DFT results

HfSSe [P63mc], on the lattice of MoSSe by PBE+D3(BJ) => calculated band gap 0.00 eV
Ba2HfPbO6 [P4/mmm, No. 123] by SevenNet-0 (machine-learned potential) => elastic constant C44 66.98 GPa
PZT 50/50 [Pmm2, No. 25] by GGA-PBEsol (remark: doubtful) => hole mass (harmonic mean over directions) 0.512 m_e
Zr6AgGa2 [P-62m] by GGA-PBE => density 6.965 g/cm³, mean distance to the nearest neighbour 2.885 Å, lattice constant a 7.976 Å, lattice constant c 3.439 Å, mean distance from the Ag site to its 6 nearest neighbours 2.804 Å
calcium ferrite [I41/amd, No. 141] by AM05 => magnetic moment 0.00 μB per atom
ZrNbN2 [P3m1, No. 156] by GGA-PBE => density of states within about 0.4 eV of the Fermi level 0.413 states/eV per atom
In2AlN2Sb [Imm2, No. 44] by PET-OMat-S (machine-learned potential) => volume 19.6 Å³ per atom
In2AlSb3 [Imm2, No. 44] by GGA-PBEsol => volume 32.6 Å³ per atom
AgGaCl4 [C2/m] by LDA (remark: doubtful: it includes the strain energy of another functional's geometry) => formation energy -0.98 eV per atom
MgSnZn2O4 [P-42m, No. 111], at 12 GPa by GLLB-SC => calculated band gap 1.53 eV
GeSi2N4 [P21/m, No. 11], -1% uniaxial strain along [010] by GGA-PBEsol => hole mass (harmonic mean over directions) 1.234 m_e, energy relative to the unstrained cell 1.599 meV/atom, uniaxial stress, positive in tension -4.642 GPa
MgPbZnS3 [P3m1] by PW91 => hole mass (harmonic mean over directions) 0.401 m_e
HfNbC2 [Fmmm, No. 69] by RPBE (remark: doubtful: it includes the strain energy of another functional's geometry) => energy relative to the Pmmn order -2.592 meV/atom
bcc chromium by WC+SOC => density of states within about 0.2 eV of the Fermi level 0.680 states/eV per atom, mean Fermi velocity 5.384 10⁵ m/s
ScGaAl2N4 [P3m1, No. 156] by WC => electron effective mass 0.26 electron masses
Ta2NbCo9 [P-3m1] by RPBE (remark: doubtful: it includes the strain energy of another functional's geometry) => formation energy -0.15 eV per atom